Relaxed structures from a DFT study of these cases:
- an O vacancy with added 2 F near the interface of Si4O5N2 on Si(001)
- an O vacancy near the interface of Si4O5N2 on Si(001)

They can include metastable forms and reference structures, such as a clean host or a free molecule. Learned potentials proposed many of the starting structures, and made any amorphous part.

A periodic cell (F2H6N22O53Si154, charge +1, net moment 1 μB), relaxed in r2SCAN:
237
Lattice="11.5491 0 0 0 11.5491 0 -0.5436 -0.5228 28.8671" pbc="T T T"
O 11.139 7.384 0.224
O 0.404 11.369 0.218
O 3.305 11.294 0.3
Si 10.321 11.476 0.489
Si 9.324 3.868 0.567
Si 4.951 11.251 0.589
Si 2.175 3.526 0.661
F 6.245 5.849 0.834
Si 5.181 3.248 0.863
Si 1.328 7.504 0.933
Si 9.53 7.55 1.148
Si 1.835 11.324 1.074
O 5.811 7.987 1.388
Si 9.57 1.81 1.815
Si 1.744 5.475 2.007
Si 9.577 9.675 2.017
Si 5.493 1.405 2.132
Si 5.566 9.497 2.063
Si 1.83 1.784 2.217
Si 9.418 5.522 2.236
Si 5.653 5.055 2.281
Si 1.708 9.363 2.288
Si 7.596 1.674 3.26
Si 7.571 9.566 3.343
Si 11.361 1.838 3.42
Si 3.664 5.602 3.409
Si 11.415 5.515 3.476
Si 3.7 9.385 3.527
Si 3.696 1.672 3.605
Si 7.529 5.501 3.607
Si 11.335 9.485 3.578
Si 7.57 3.525 4.838
Si 3.731 3.672 4.841
Si 11.36 7.485 4.826
Si 7.526 7.577 4.753
Si 7.566 11.404 4.79
Si 11.36 11.455 4.831
Si 11.393 3.656 4.897
Si 3.699 7.474 4.862
Si 3.651 11.302 4.909
Si 5.644 3.639 6.211
Si 9.466 3.619 6.243
Si 1.793 3.662 6.217
Si 1.743 7.505 6.19
Si 5.639 7.52 6.186
Si 9.431 7.499 6.177
Si 1.719 11.377 6.212
Si 5.629 11.362 6.17
Si 9.456 11.393 6.198
Si 1.724 9.444 7.534
Si 5.616 9.449 7.546
Si 9.455 9.446 7.531
Si 1.776 1.735 7.572
Si 5.606 1.71 7.559
Si 9.463 1.715 7.611
Si 1.761 5.595 7.575
Si 5.646 5.589 7.552
Si 9.435 5.585 7.563
Si -0.141 1.722 8.941
Si 3.692 1.718 8.925
Si 7.517 1.716 8.934
Si 3.704 5.605 8.922
Si 7.534 5.598 8.95
Si 11.374 5.594 8.932
Si 3.656 9.466 8.877
Si 7.536 9.459 8.911
Si 11.375 9.457 8.91
Si -0.157 3.647 10.282
Si 3.691 3.647 10.262
Si 7.513 3.644 10.268
Si -0.161 7.556 10.274
Si 3.666 7.569 10.261
Si 7.531 7.553 10.281
Si -0.151 11.355 10.322
Si 3.667 11.35 10.292
Si 7.52 11.358 10.324
Si 1.778 3.629 11.638
Si 9.442 3.611 11.598
Si 5.599 3.662 11.633
Si 5.587 7.636 11.616
Si 9.468 7.583 11.623
Si 1.776 -0.198 11.7
Si 5.569 -0.185 11.672
Si 9.462 -0.175 11.675
Si 1.755 7.536 11.661
Si 9.482 5.585 12.829
Si 5.538 5.673 12.853
Si 5.564 1.738 13.021
Si 1.757 5.562 12.964
Si 1.752 1.733 13.067
Si 9.444 1.739 13.052
Si 1.81 9.438 13.088
Si 5.618 9.501 13.118
Si 9.452 9.475 13.07
Si 7.52 5.754 14.041
Si -0.217 5.421 14.246
Si 3.693 5.655 14.315
Si -0.185 1.695 14.441
Si 7.482 1.712 14.384
Si 3.678 1.797 14.446
Si -0.151 9.403 14.399
Si 3.717 9.443 14.537
Si 7.561 9.608 14.516
Si 7.328 3.845 15.293
Si -0.131 7.348 15.528
Si 7.528 7.531 15.59
Si -0.185 -0.251 15.809
Si 3.739 -0.115 15.826
Si -0.269 3.602 15.836
Si 3.61 3.793 15.757
Si 3.729 7.46 15.878
Si 7.62 -0.028 16.059
Si 9.065 3.851 16.758
Si 5.62 4.436 16.806
Si 9.482 7.075 16.779
Si 1.679 6.87 16.931
Si 1.746 0.174 17.023
H 1.73 1.673 17.034
Si 5.774 6.789 16.95
Si 1.694 4.368 17.061
Si 5.581 -0.052 17.324
N 9.279 5.421 17.428
Si 9.677 -0.044 17.47
O 8.302 2.754 17.794
O 1.362 7.826 18.241
O 5.356 10.107 18.235
N 5.652 1.337 18.444
O 6.038 3.95 18.357
N 9.756 7.634 18.423
O 10.242 1.122 18.517
O 6.265 6.977 18.516
O 9.464 10.241 18.472
Si 6.899 2.597 18.616
O 1.955 3.726 18.559
Si 9.682 6.009 18.958
Si 1.835 -0.047 19.358
Si 9.373 8.941 19.426
O 11.105 5.442 19.49
N 3.549 -0.1 19.635
O 3.397 8.669 19.586
Si 4.412 9.94 19.57
Si 1.788 8.374 19.693
Si 4.532 1.323 19.797
Si 7.117 7.073 19.889
Si 10.855 1.334 20.02
N 1.033 1.494 19.956
Si 1.907 3.047 20.031
N 7.785 8.672 20.026
N 1.165 9.995 20.046
O 7.399 2.327 20.126
N 8.464 5.938 20.141
N 3.475 2.541 20.562
O 1.33 7.111 20.702
O 7.542 -0.295 20.827
Si 0.43 5.705 20.835
O 10.354 9.035 20.776
O 5.394 9.705 20.838
O 10.575 0.009 20.898
O 10.132 2.518 20.878
O 1.311 4.3 20.993
H 6.139 6.851 20.956
Si 6.999 9.752 21.075
Si 7.035 1.194 21.249
Si -0.122 10.215 21.164
N 5.355 1.176 21.361
Si 8.995 5.65 21.735
H 2.888 0.564 22.106
Si 3.865 1.655 22.067
N 10.726 5.872 22.058
Si 9.241 2.685 22.243
O 8.607 4.167 22.242
O 7.996 1.657 22.469
O 8.114 6.691 22.62
O 7.302 9.277 22.619
O 0.533 10.431 22.65
Si 7.23 7.827 23.323
O 5.65 7.403 23.389
O 10.177 2.493 23.543
O 3.916 2.13 23.635
H 1.258 4.796 23.727
Si 10.933 6.188 23.734
O 10.747 7.774 24.085
Si 1.001 10.953 24.131
N 0.85 5.512 24.316
O 3.219 8.127 24.303
O 2.501 0.003 24.376
O 0.048 0.604 24.627
O 9.645 5.571 24.56
Si 4.705 7.603 24.676
H 7.217 4.23 24.829
Si 3.577 1.113 24.893
Si 10.497 1.734 24.922
N 7.822 7.808 24.954
N 0.854 9.529 25.075
Si 10.889 8.819 25.32
O 4.929 0.348 25.36
N 7.104 5.08 25.367
Si 8.401 6.196 25.38
O 9.773 9.975 25.436
O 4.596 6.171 25.497
Si 2.177 8.566 25.493
O 9.224 1.008 25.618
N 5.381 8.751 25.758
O 11.016 2.866 25.944
Si 1.365 5.61 25.955
Si 7.053 8.951 26.012
N 7.279 10.658 25.996
Si 8.907 -0.449 26.241
O 3.086 2.015 26.151
O 1.81 7.149 26.204
Si 5.683 5.251 26.257
O 2.478 4.517 26.385
O 2.933 9.532 26.534
Si 5.933 0.029 26.606
O 10.882 7.989 26.722
N 5.087 3.805 26.9
N 0.014 5.311 27.005
N 8.874 6.274 27.037
Si 3.386 3.345 27.053
Si 4.415 9.269 27.07
O 6.491 1.413 27.237
Si -0.38 3.655 27.334
Si 10.512 6.58 27.415
O 7.435 8.524 27.558
O 6.152 6.301 27.664
O 9.2 -0.486 27.837
N 5.082 10.659 27.821
Si 6.086 2.808 27.976
Si 7.746 7.015 28.063
O 4.261 8.045 28.092
O 0.746 2.86 28.16
O 9.905 3.653 28.308
O 7.45 3.51 28.476
H 1.447 7.178 28.502
F 3.637 5.804 28.72
N 3.19 3.007 28.761
Si 4.888 6.774 28.848

A periodic cell (F2H6N22O53Si154, charge +1, net moment 1 μB), relaxed in r2SCAN:
237
Lattice="11.5491 0 0 0 11.5491 0 -0.5436 -0.5228 28.8671" pbc="T T T"
O 10.853 7.251 0.154
O 3.298 11.311 0.35
O 0.387 11.351 0.322
Si 4.22 7.649 0.433
Si 10.288 11.417 0.5
Si 2.221 3.596 0.631
Si 9.307 3.849 0.572
Si 4.953 11.264 0.604
Si 5.246 3.375 0.812
Si 9.416 7.426 0.992
Si 2.01 7.717 0.957
F 6.579 6.117 1.068
Si 1.838 11.381 1.133
O 5.166 7.959 1.724
Si 9.558 1.785 1.822
Si 1.817 5.591 1.98
Si 9.53 9.553 1.959
Si 5.507 1.503 2.101
Si 1.842 1.87 2.228
Si 5.79 5.221 2.182
Si 5.455 9.528 2.209
Si 9.397 5.504 2.264
Si 1.77 9.474 2.438
Si 7.595 1.66 3.277
Si 7.555 9.516 3.337
Si 11.359 1.861 3.41
Si 3.755 5.638 3.393
Si 11.446 5.555 3.418
Si 11.29 9.471 3.543
Si 3.72 1.74 3.602
Si 7.56 5.444 3.68
Si 3.683 9.562 3.742
Si 3.756 3.734 4.842
Si 7.531 7.548 4.771
Si 11.373 7.49 4.818
Si 7.553 11.375 4.778
Si 11.348 11.455 4.804
Si 7.588 3.487 4.884
Si 11.414 3.701 4.866
Si 3.723 7.51 4.872
Si 3.651 -0.091 5.035
Si 5.654 3.644 6.229
Si 9.501 3.632 6.245
Si 1.806 3.69 6.202
Si 1.757 7.523 6.183
Si 5.649 7.533 6.206
Si 9.445 7.511 6.173
Si 1.676 11.431 6.244
Si 5.657 11.403 6.218
Si 9.449 11.405 6.184
Si 1.734 9.468 7.531
Si 9.469 9.46 7.528
Si 5.628 1.74 7.602
Si 9.485 1.727 7.612
Si 1.757 1.782 7.594
Si 1.766 5.616 7.573
Si 5.659 5.601 7.565
Si 9.446 5.598 7.565
Si 5.627 9.466 7.561
Si 3.691 1.73 8.931
Si -0.167 5.613 8.935
Si 3.71 5.617 8.922
Si -0.164 9.474 8.909
Si 3.663 9.482 8.88
Si 7.552 9.478 8.914
Si -0.143 1.744 8.966
Si 7.545 1.746 8.95
Si 7.549 5.615 8.957
Si -0.136 -0.182 10.325
Si 3.672 -0.184 10.296
Si 7.537 -0.172 10.324
Si -0.158 3.672 10.292
Si 3.693 3.661 10.263
Si 7.53 3.669 10.281
Si -0.151 7.572 10.273
Si 3.673 7.581 10.258
Si 7.543 7.57 10.282
Si 1.782 3.643 11.641
Si 9.451 3.632 11.616
Si 5.606 3.675 11.633
Si 9.479 7.599 11.626
Si 5.596 7.651 11.614
Si 1.784 -0.189 11.709
Si 5.58 -0.171 11.669
Si 9.476 -0.164 11.677
Si 1.763 7.55 11.663
Si 9.493 5.605 12.835
Si 5.541 5.686 12.85
Si 5.572 1.751 13.02
Si 1.765 5.576 12.962
Si 1.759 1.745 13.066
Si 9.456 1.749 13.053
Si 1.82 9.447 13.094
Si 5.626 9.514 13.115
Si 9.463 9.488 13.071
Si 7.527 5.767 14.041
Si -0.206 5.431 14.252
Si 3.699 5.667 14.316
Si -0.175 1.702 14.446
Si 7.493 1.717 14.384
Si 3.683 1.806 14.446
Si -0.144 9.414 14.405
Si 3.726 9.453 14.539
Si 7.569 9.621 14.516
Si 7.333 3.852 15.283
Si -0.119 7.357 15.529
Si 7.536 7.544 15.584
Si -0.176 -0.242 15.813
Si 3.741 -0.106 15.826
Si -0.257 3.609 15.836
Si 3.616 3.802 15.752
Si 3.739 7.469 15.879
Si 7.627 -0.018 16.061
Si 9.069 3.854 16.756
Si 5.629 4.443 16.801
Si 9.49 7.078 16.779
Si 5.786 6.797 16.948
Si 1.686 6.88 16.939
Si 1.751 0.171 17.036
H 1.733 1.671 17.034
Si 1.706 4.371 17.073
Si 5.583 -0.043 17.324
N 9.287 5.424 17.412
Si 9.688 -0.039 17.482
O 8.302 2.756 17.779
O 1.365 7.848 18.232
O 5.361 10.108 18.215
O 6.046 3.955 18.345
N 5.652 1.343 18.437
N 9.769 7.632 18.413
O 10.244 1.126 18.526
O 6.286 6.975 18.501
O 9.477 10.232 18.458
Si 6.902 2.599 18.615
O 1.978 3.706 18.553
Si 9.694 6.005 18.953
Si 1.842 -0.053 19.375
Si 9.383 8.936 19.423
O 11.127 5.439 19.458
N 3.559 -0.103 19.619
O 3.409 8.667 19.566
Si 4.423 9.937 19.56
Si 1.8 8.376 19.695
Si 4.538 1.321 19.802
Si 7.13 7.065 19.887
Si 10.861 1.328 20.038
N 1.04 1.487 19.957
Si 1.918 3.039 20.037
N 7.793 8.668 20.009
O 7.404 2.326 20.118
N 8.476 5.925 20.124
N 1.179 9.992 20.061
N 3.48 2.526 20.572
O 1.347 7.101 20.681
O 7.552 -0.295 20.795
Si 0.435 5.701 20.82
O 10.366 9.024 20.764
O 5.409 9.705 20.818
O 10.584 -0.007 20.896
O 10.143 2.508 20.896
H 6.131 6.839 20.931
O 1.319 4.297 20.976
Si 7.014 9.751 21.066
Si 7.046 1.188 21.243
Si -0.116 10.201 21.181
N 5.366 1.166 21.355
Si 9.001 5.65 21.734
N 10.738 5.873 22.029
H 2.906 0.523 22.093
Si 3.874 1.623 22.08
O 8.611 4.16 22.226
Si 9.249 2.68 22.266
O 8.001 1.65 22.462
O 8.084 6.701 22.56
O 7.325 9.286 22.599
O 0.522 10.407 22.668
O 5.624 7.46 23.343
Si 7.216 7.833 23.311
O 3.919 2.082 23.645
O 10.171 2.469 23.566
H 1.329 4.865 23.719
Si 10.941 6.186 23.716
O 10.746 7.774 24.043
Si 0.983 10.916 24.164
H 7.05 4.395 24.314
N 0.853 5.523 24.322
O 3.192 8.11 24.309
O 2.489 -0.037 24.373
O 9.637 5.55 24.466
O 0.033 0.576 24.646
Si 4.681 7.55 24.656
Si 3.561 1.07 24.911
Si 10.468 1.696 24.949
N 7.81 7.768 24.918
N 7.079 4.979 25.138
N 0.835 9.494 25.104
O 4.569 6.063 25.338
Si 8.358 6.103 25.303
Si 10.864 8.769 25.323
O 4.912 0.312 25.391
O 9.761 9.939 25.427
Si 2.167 8.536 25.516
O 9.188 0.952 25.61
N 5.352 8.675 25.779
O 10.968 2.813 25.994
Si 1.349 5.596 25.975
Si 7.035 8.861 26.025
N 7.258 10.584 26.021
O 3.027 1.973 26.145
Si 5.702 5.185 26.13
Si 8.884 11.042 26.24
O 1.827 7.124 26.256
O 2.466 4.493 26.381
Si 5.932 -0.02 26.624
O 2.925 9.503 26.559
O 10.836 7.914 26.695
N 5.093 3.707 26.771
N 8.827 6.155 26.935
Si 3.402 3.32 27.004
N -0.001 5.285 27.01
Si 4.41 9.227 27.086
O 6.504 1.351 27.267
Si -0.38 3.641 27.354
O 6.24 6.09 27.377
Si 10.416 6.511 27.408
O 7.425 8.405 27.545
N 5.07 10.626 27.846
O 9.221 11.025 27.837
Si 6.106 2.805 27.891
Si 7.583 6.813 27.932
O 0.776 2.859 28.162
O 4.293 8.066 28.176
O 7.486 3.461 28.426
O 9.959 3.616 28.4
H 0.885 7.545 28.525
N 3.224 3.013 28.738
F 3.858 5.636 28.763

A periodic cell (F2H6N22O53Si154, charge +2), relaxed in r2SCAN:
237
Lattice="11.5491 0 0 0 11.5491 0 -0.5436 -0.5228 28.8671" pbc="T T T"
O 11.101 7.365 0.217
O 0.398 11.363 0.24
Si 4.84 7.548 0.342
O 3.323 11.242 0.361
Si 10.31 11.457 0.473
Si 2.187 3.511 0.611
Si 9.345 3.857 0.564
Si 4.975 11.261 0.598
Si 5.222 3.415 0.816
Si 1.245 7.501 0.922
Si 9.5 7.503 1.075
Si 1.829 11.311 1.093
F 3.571 7.578 1.306
O 6.017 7.979 1.341
Si 9.584 1.8 1.809
Si 1.64 5.434 2.002
Si 9.578 9.63 1.995
Si 5.509 1.515 2.1
Si 5.663 9.494 2.124
Si 1.843 1.789 2.203
Si 9.377 5.511 2.233
Si 1.647 9.37 2.326
Si 5.512 5.055 2.455
Si 7.602 1.688 3.255
Si 11.368 1.839 3.412
Si 7.626 9.578 3.399
Si 11.35 5.501 3.509
Si 3.522 5.571 3.497
Si 3.695 9.363 3.518
Si 3.707 1.668 3.589
Si 7.477 5.57 3.57
Si 11.292 9.485 3.606
Si 11.348 -0.084 4.833
Si 7.532 3.552 4.804
Si 11.336 7.482 4.843
Si 7.509 7.594 4.789
Si 7.568 11.436 4.805
Si 3.7 3.621 4.888
Si 11.364 3.642 4.908
Si 3.665 7.477 4.894
Si 3.659 11.288 4.886
Si 5.633 3.644 6.218
Si 9.43 3.643 6.236
Si 1.75 3.658 6.246
Si 1.713 7.511 6.213
Si 5.614 7.522 6.204
Si 9.416 7.504 6.199
Si 1.718 11.377 6.197
Si 5.622 11.364 6.169
Si 9.452 11.418 6.212
Si 1.709 9.458 7.542
Si 9.441 9.462 7.541
Si 1.763 1.722 7.58
Si 5.597 1.71 7.564
Si 9.435 1.737 7.618
Si 1.745 5.599 7.592
Si 5.638 5.593 7.566
Si 9.418 5.592 7.581
Si 5.601 9.457 7.557
Si -0.162 1.736 8.944
Si 3.681 1.724 8.93
Si 7.5 1.722 8.948
Si 3.693 5.607 8.932
Si 11.359 5.6 8.947
Si 3.642 9.475 8.883
Si 7.523 9.466 8.92
Si 11.362 9.47 8.917
Si 7.521 5.602 8.967
Si -0.165 -0.184 10.326
Si 7.508 -0.186 10.334
Si 7.503 3.649 10.281
Si -0.165 3.654 10.292
Si 3.683 3.65 10.27
Si -0.17 7.565 10.281
Si 3.659 7.575 10.264
Si 7.521 7.56 10.29
Si 3.656 11.358 10.298
Si 1.771 3.635 11.646
Si 9.433 3.614 11.608
Si 5.589 3.667 11.644
Si 5.577 7.645 11.622
Si 9.46 7.589 11.63
Si 1.766 -0.187 11.705
Si 5.557 -0.179 11.681
Si 9.451 -0.169 11.684
Si 1.748 7.542 11.665
Si 9.478 5.591 12.834
Si 5.531 5.68 12.857
Si 5.559 1.744 13.031
Si 1.753 5.569 12.97
Si 1.747 1.74 13.075
Si 9.439 1.744 13.061
Si 1.805 9.444 13.091
Si 5.611 9.507 13.125
Si 9.447 9.479 13.076
Si 7.514 5.763 14.043
Si -0.221 5.425 14.25
Si 3.689 5.662 14.32
Si -0.188 1.698 14.448
Si 7.478 1.716 14.39
Si -0.155 9.407 14.402
Si 3.673 1.801 14.454
Si 3.711 9.449 14.543
Si 7.555 9.616 14.521
Si 7.326 3.852 15.293
Si -0.132 7.352 15.53
Si 7.525 7.538 15.592
Si -0.183 -0.25 15.811
Si 3.737 -0.111 15.831
Si -0.27 3.606 15.84
Si 3.609 3.8 15.759
Si 3.729 7.465 15.884
Si 7.62 -0.022 16.062
Si 9.064 3.857 16.758
Si 5.62 4.441 16.81
Si 9.481 7.081 16.782
Si 1.677 6.878 16.936
Si 1.746 0.174 17.03
H 1.727 1.674 17.026
Si 5.776 6.794 16.958
Si 1.695 4.373 17.067
Si 5.583 -0.05 17.327
N 9.281 5.426 17.424
Si 9.68 -0.041 17.472
O 8.301 2.755 17.783
O 1.361 7.843 18.237
O 5.364 10.108 18.233
N 5.654 1.341 18.438
O 6.042 3.952 18.355
N 9.76 7.638 18.42
O 10.251 1.132 18.503
O 6.276 6.974 18.518
O 9.461 10.244 18.468
Si 6.902 2.598 18.614
O 1.965 3.721 18.554
Si 9.693 6.011 18.957
Si 1.843 -0.045 19.365
Si 9.376 8.944 19.427
O 11.122 5.447 19.472
N 3.557 -0.099 19.63
O 3.404 8.672 19.577
Si 4.421 9.941 19.572
Si 1.795 8.381 19.693
Si 4.539 1.324 19.796
Si 7.127 7.068 19.895
Si 10.861 1.342 20.012
N 1.041 1.496 19.954
Si 1.918 3.047 20.031
N 7.79 8.668 20.028
O 7.409 2.322 20.119
N 8.479 5.935 20.141
N 1.174 10 20.054
N 3.485 2.541 20.563
O 1.345 7.112 20.692
O 7.55 -0.3 20.825
Si 0.446 5.706 20.82
O 10.359 9.04 20.772
O 5.401 9.703 20.839
O 10.57 0.013 20.876
O 10.139 2.526 20.869
O 1.326 4.303 20.984
H 6.148 6.839 20.959
Si 7.007 9.748 21.081
Si 7.046 1.19 21.244
Si -0.124 10.226 21.161
N 5.365 1.174 21.356
Si 9.015 5.65 21.736
N 10.75 5.872 22.044
H 2.896 0.566 22.104
Si 3.879 1.651 22.067
Si 9.252 2.683 22.24
O 8.624 4.168 22.247
O 8.005 1.658 22.462
O 8.136 6.692 22.618
O 7.319 9.276 22.623
O 0.514 10.468 22.65
Si 7.254 7.826 23.333
O 5.675 7.402 23.391
O 10.194 2.465 23.532
O 3.947 2.113 23.639
H 1.359 4.869 23.693
Si 10.966 6.182 23.718
O 10.76 7.765 24.078
Si 0.996 10.964 24.133
N 0.89 5.522 24.309
O 3.245 8.085 24.296
O 2.503 0.004 24.36
H 7.121 4.39 24.478
O 9.692 5.552 24.537
O 0.054 0.605 24.681
Si 4.726 7.541 24.685
Si 3.582 1.101 24.892
Si 10.474 1.722 24.925
N 7.846 7.786 24.959
N 0.86 9.519 25.047
N 7.157 5.007 25.279
Si 10.899 8.808 25.309
O 4.926 0.336 25.399
Si 8.427 6.145 25.352
O 9.781 9.96 25.433
O 4.642 6.099 25.466
Si 2.192 8.567 25.455
O 9.193 0.98 25.596
N 5.382 8.682 25.802
Si 1.405 5.622 25.944
O 10.933 2.87 25.964
Si 7.06 8.89 26.044
N 7.272 10.608 26.02
O 3.062 2.006 26.139
Si 8.899 -0.476 26.226
Si 5.773 5.219 26.245
O 1.841 7.163 26.215
O 2.522 4.538 26.39
O 2.942 9.587 26.456
Si 5.941 -0.009 26.625
O 10.913 7.993 26.727
N 5.132 3.73 26.816
Si 3.428 3.34 27.003
N 0.057 5.311 27.003
N 8.92 6.234 27.004
Si 4.387 9.266 27.045
O 6.489 1.347 27.325
Si -0.367 3.662 27.329
Si 10.527 6.569 27.375
O 6.321 6.109 27.553
O 7.45 8.454 27.58
O 9.207 -0.492 27.827
N 5.08 10.614 27.84
Si 6.127 2.814 27.922
Si 7.692 6.894 27.993
O 0.772 2.828 28.112
O 4.053 8.07 28.082
O 7.511 3.471 28.433
O 9.992 3.706 28.404
H 1.337 7.177 28.481
N 3.212 3.036 28.738
F 4.166 5.551 28.71

A periodic cell (F2H6N22O53Si154, charge +2), relaxed in r2SCAN:
237
Lattice="11.5491 0 0 0 11.5491 0 -0.5436 -0.5228 28.8671" pbc="T T T"
O 11.167 7.343 0.203
O 0.341 11.375 0.258
O 3.236 11.357 0.273
Si 5.09 7.385 0.375
Si 10.253 11.46 0.484
Si 2.205 3.518 0.609
Si 9.349 3.848 0.559
Si 4.88 11.312 0.568
Si 5.228 3.415 0.809
F 6.407 6.625 0.896
Si 1.296 7.523 0.936
Si 9.526 7.483 1.025
Si 1.783 11.355 1.079
O 4.599 8.048 1.731
Si 9.537 1.8 1.818
Si 1.698 5.467 1.995
Si 9.463 9.611 1.953
Si 5.464 1.524 2.101
Si 1.804 1.817 2.213
Si 9.391 5.51 2.221
Si 5.202 9.574 2.213
Si 1.593 9.413 2.325
Si 5.534 5.037 2.474
Si 7.556 1.667 3.258
Si 7.398 9.481 3.258
Si 11.323 1.864 3.415
Si 11.37 5.532 3.49
Si 3.549 5.654 3.494
Si 3.663 1.725 3.601
Si 7.504 5.51 3.604
Si 11.194 9.506 3.566
Si 3.467 9.543 3.744
Si 7.465 11.353 4.726
Si 11.276 -0.07 4.82
Si 7.521 3.518 4.832
Si 11.298 7.512 4.826
Si 7.446 7.574 4.758
Si 3.671 3.689 4.88
Si 11.34 3.673 4.9
Si 3.613 7.536 4.929
Si 3.532 11.45 5.029
Si 9.413 3.641 6.246
Si 1.719 3.689 6.247
Si 5.602 3.657 6.22
Si 1.656 7.534 6.229
Si 5.576 7.535 6.21
Si 9.366 7.515 6.17
Si 5.572 11.381 6.18
Si 9.357 11.397 6.165
Si 1.589 -0.103 6.273
Si 9.399 9.465 7.527
Si 5.565 1.728 7.571
Si 9.389 1.721 7.598
Si 1.686 1.782 7.628
Si 1.697 5.621 7.602
Si 5.599 5.604 7.569
Si 9.376 5.606 7.568
Si 1.661 9.485 7.557
Si 5.565 9.471 7.56
Si 3.641 1.735 8.93
Si 7.468 1.739 8.949
Si 3.653 5.62 8.934
Si 3.605 9.487 8.886
Si 7.49 9.48 8.918
Si 11.313 9.48 8.922
Si 11.318 1.752 8.968
Si 7.486 5.617 8.965
Si 11.31 5.614 8.95
Si 3.627 -0.179 10.299
Si 7.481 -0.172 10.332
Si 11.349 -0.174 10.334
Si 3.65 3.661 10.27
Si 7.474 3.664 10.283
Si 11.326 3.673 10.305
Si 3.626 7.587 10.266
Si 7.492 7.574 10.289
Si 11.342 7.577 10.285
Si 1.734 3.642 11.64
Si 9.393 3.632 11.627
Si 5.56 3.678 11.643
Si 9.428 7.6 11.636
Si 5.55 7.656 11.621
Si 1.738 -0.181 11.705
Si 5.532 -0.168 11.679
Si 9.42 -0.158 11.689
Si 1.717 7.551 11.665
Si 9.449 5.607 12.847
Si 5.509 5.691 12.856
Si 5.538 1.753 13.03
Si 1.729 5.575 12.966
Si 1.724 1.747 13.072
Si 9.416 1.754 13.067
Si 1.785 9.453 13.092
Si 5.59 9.517 13.124
Si 9.423 9.489 13.08
Si 7.488 5.775 14.052
Si -0.239 5.432 14.25
Si 3.669 5.669 14.315
Si -0.205 1.703 14.449
Si 7.458 1.723 14.393
Si -0.173 9.416 14.4
Si 3.654 1.809 14.45
Si 3.694 9.455 14.542
Si 7.535 9.624 14.523
Si 7.311 3.858 15.295
Si -0.139 7.361 15.525
Si 7.511 7.55 15.6
Si -0.188 -0.244 15.813
Si 3.732 -0.103 15.83
Si -0.278 3.611 15.839
Si 3.598 3.807 15.755
Si 3.72 7.469 15.881
Si 7.617 -0.016 16.064
Si 9.059 3.862 16.751
Si 5.611 4.445 16.812
Si 9.477 7.09 16.776
Si 1.67 6.885 16.932
Si 1.743 0.172 17.032
H 1.718 1.671 17.037
Si 5.767 6.798 16.962
Si 1.689 4.377 17.066
Si 5.585 -0.042 17.321
N 9.282 5.433 17.41
Si 9.683 -0.043 17.479
O 8.305 2.76 17.784
O 1.365 7.861 18.228
O 5.375 10.111 18.221
N 5.662 1.343 18.439
O 6.038 3.955 18.356
N 9.779 7.637 18.415
O 10.255 1.116 18.525
O 1.976 3.715 18.548
O 6.277 6.976 18.52
O 9.477 10.239 18.472
Si 6.905 2.605 18.615
Si 9.712 6.008 18.94
Si 1.857 -0.052 19.367
O 11.145 5.442 19.448
Si 9.398 8.938 19.428
N 3.572 -0.103 19.629
O 3.425 8.668 19.564
Si 4.439 9.939 19.563
Si 1.817 8.381 19.684
Si 4.552 1.321 19.798
Si 7.145 7.062 19.888
Si 10.882 1.325 20.025
N 1.059 1.489 19.953
Si 1.932 3.041 20.024
N 7.81 8.663 20.021
O 7.409 2.335 20.122
N 8.498 5.923 20.122
N 1.198 9.995 20.068
N 3.498 2.537 20.564
O 1.377 7.103 20.673
O 7.567 -0.291 20.808
Si 0.47 5.705 20.795
O 10.381 9.034 20.775
O 5.423 9.703 20.828
O 10.62 0.009 20.924
O 10.155 2.517 20.862
O 1.339 4.297 20.974
H 6.17 6.828 20.955
Si 7.03 9.754 21.065
Si 7.058 1.195 21.242
Si -0.092 10.204 21.186
N 5.377 1.167 21.36
Si 9.045 5.645 21.714
N 10.777 5.89 22.013
H 2.897 0.567 22.107
Si 3.889 1.646 22.068
Si 9.278 2.675 22.235
O 8.662 4.165 22.24
O 8.022 1.66 22.459
O 8.159 6.692 22.581
O 7.355 9.287 22.606
O 0.552 10.386 22.69
Si 7.284 7.828 23.296
O 5.699 7.424 23.354
O 10.237 2.444 23.514
O 3.959 2.1 23.644
H 1.29 4.721 23.674
Si 11.016 6.18 23.685
O 10.866 7.754 24.109
Si 1.063 10.917 24.156
H 7.196 4.375 24.347
N 0.917 5.461 24.258
O 3.285 8.127 24.333
O 2.578 -0.06 24.382
O 9.731 5.541 24.469
O 0.124 0.585 24.656
Si 4.771 7.557 24.661
Si 3.636 1.069 24.892
Si 10.531 1.691 24.899
N 7.896 7.768 24.912
N 0.951 9.516 25.145
N 7.197 4.972 25.165
Si 8.467 6.117 25.289
O 4.994 0.32 25.371
O 4.675 6.091 25.4
Si 10.979 8.793 25.35
Si 2.25 8.501 25.54
O 9.843 9.932 25.471
O 9.248 0.951 25.559
N 5.451 8.698 25.76
O 10.983 2.833 25.949
Si 1.421 5.536 25.894
Si 7.134 8.882 25.995
N 7.316 10.602 26.009
Si 5.815 5.181 26.134
O 3.121 1.939 26.164
O 1.85 7.064 26.18
Si 8.94 11.064 26.222
O 2.538 4.449 26.303
Si 5.978 -0.015 26.623
O 3.012 9.273 26.735
N 5.151 3.737 26.804
O 10.98 7.969 26.758
N 8.992 6.187 26.936
Si 3.456 3.307 26.986
N 0.099 5.256 26.993
Si 4.558 9.178 27.116
O 6.516 1.354 27.312
Si -0.348 3.617 27.323
O 6.41 6.069 27.392
Si 10.587 6.527 27.355
O 7.547 8.423 27.519
O 9.192 -0.451 27.828
N 5.097 10.634 27.848
Si 6.144 2.819 27.913
Si 7.758 6.849 27.905
O 0.785 2.794 28.121
O 4.758 8.013 28.218
O 7.516 3.493 28.43
O 9.998 3.659 28.385
H 1.483 7.22 28.541
N 3.226 3.046 28.724
F 3.577 5.759 28.705
